Simulation summary

With optB86b-vdW, we obtain for the SnTe5(100) surface [#10] (11.0 Å slab) (remark: doubtful: it includes the strain energy of another functional's geometry) a surface energy of 0.44 J/m². With HISS, we obtain for the AlGa2Ni4Y(11-20) surface [#166] (6.0 Å slab) (remark: doubtful: it includes the strain energy of another functional's geometry) a surface energy of 1.68 J/m². With PBEsol, we obtain for the (001) surface of Ti6Ru5Ir [Immm] (19.4 Å film) a surface energy of 2.74 J/m². Calculations on the (10-10) surface of KSrSb [P63/mmc] (15.0 Å film) with r²SCAN+D3(BJ)-ATM+SOC (remark: doubtful: it includes the strain energy of another functional's geometry) yield a surface energy of 1.01 J/m². Calculations on the (101) surface of V8Mo [I4/mmm] (11.3 Å film) with HSE06 (remark: doubtful: it includes the strain energy of another functional's geometry) yield a surface energy of 2.71 J/m². With PBEsol, we obtain for the (101) surface of Rb2OsO4 [I-42m] (15.2 Å film) a surface energy of 0.12 J/m². Calculations on the HfY4N5(110) surface [#87] (10.7 Å slab) with PBEsol yield a surface energy of 1.84 J/m². With MACE-MPA-0 (machine-learned potential), we obtain for the Co2CaSiP(100) surface [#107] (7.6 Å slab) a surface energy of 1.52 J/m². Calculations on the Al2Sr3Ge4(110) surface [#12] (7.9 Å slab) with optB88-vdW (remark: doubtful: it includes the strain energy of another functional's geometry) yield a surface energy of 0.84 J/m². With r2SCAN, we obtain for the (100) surface of BaPtGa3 [I4mm] (11.2 Å film) a surface energy of 0.87 J/m². With r2SCAN, we obtain for the Zr7Sc(010) surface [#71] (9.8 Å slab) a surface energy of 1.88 J/m². With optB88-vdW, we obtain for the SnIn2PdPt2Y3(010) surface [#38] (13.3 Å slab) (remark: doubtful: it includes the strain energy of another functional's geometry) a surface energy of 1.58 J/m². Calculations on the MoNb2(001) surface [#139] (19.4 Å slab) with MS-B86bl (remark: doubtful: it includes the strain energy of another functional's geometry) yield a surface energy of 2.67 J/m². With r²SCAN+D3(BJ), we obtain for the NaCs3Te4(010) surface [#71] (16.1 Å slab) (remark: doubtful: it includes the strain energy of another functional's geometry) a surface energy of 0.38 J/m². With r2SCAN, we obtain for the Rh2Sc7Se2(010) surface [#44] (21.0 Å slab) a surface energy of 1.85 J/m². Calculations on the ZnLaAsN(11-20) surface [#160] (4.0 Å slab) with HSE06 (remark: doubtful: it includes the strain energy of another functional's geometry) yield a surface energy of 0.75 J/m². Calculations on the Ti2HfN2(100) surface [#71] (6.2 Å slab) with r²SCAN+D3(BJ)-ATM+SOC (remark: doubtful: it includes the strain energy of another functional's geometry) yield a surface energy of 3.23 J/m². With HISS, we obtain for the (100) surface of CaY2As2 [P4/mbm] (11.6 Å film) (remark: doubtful: it includes the strain energy of another functional's geometry) a surface energy of 1.39 J/m². Calculations on the Zn3Hg2Te5(010) surface [#8] (4.4 Å slab) with LDA (remark: doubtful: it includes the strain energy of another functional's geometry) yield a surface energy of 0.28 J/m². With PET-OMAD-S (machine-learned potential), we obtain for the Nb3Ta5(110) surface [#123] (4.6 Å slab) a surface energy of 2.38 J/m². Calculations on the AlFe3(10-11) surface [#194] (9.0 Å slab) with LDA (remark: doubtful: it includes the strain energy of another functional's geometry) yield a surface energy of 2.81 J/m². With PET-OMat-S (machine-learned potential), we obtain for the Pt4Co(110) surface [#87] (8.6 Å slab) a surface energy of 2.48 J/m². With HSE06, we obtain for the (10-10) surface of Ir2Rh [P-3m1] (9.3 Å film) (remark: doubtful: it includes the strain energy of another functional's geometry) a surface energy of 3.07 J/m². With LDA, we obtain for the BiAu2Mg(110) surface [#123] (12.1 Å slab) (remark: doubtful: it includes the strain energy of another functional's geometry) a surface energy of 0.76 J/m². Calculations on the CuSbSe(100) surface [#31] (9.6 Å slab) with vdW-DF-cx (remark: doubtful: it includes the strain energy of another functional's geometry) yield a surface energy of 0.75 J/m². Calculations on the (100) surface of AgIBr2 [C2/m] (11.0 Å film) with r²SCAN+D4 yield a surface energy of 0.18 J/m². Calculations on the FeNb6As2(10-10) surface [#189] (18.3 Å slab) with optB88-vdW (remark: doubtful: it includes the strain energy of another functional's geometry) yield a surface energy of 1.79 J/m². Calculations on the (10-10) surface of HfNbCSn [P63mc] (8.4 Å film) with r2SCAN yield a surface energy of 2.38 J/m². Calculations on the SnGa8(101) surface [#139] (8.0 Å slab) with rVV10 (remark: doubtful: it includes the strain energy of another functional's geometry) yield a surface energy of 0.53 J/m². Calculations on the AlIn4P5(100) surface [#119] (4.1 Å slab) with HSEsol (remark: doubtful: it includes the strain energy of another functional's geometry) yield a surface energy of 0.65 J/m². With PBEsol, we obtain for the (100) surface of Cd3SnSe4 [I-42m] (15.6 Å film) a surface energy of 0.62 J/m². With r2SCAN, we obtain for the Cr2Hf3N5(001) surface [#139] (10.9 Å slab) a surface energy of 1.13 J/m².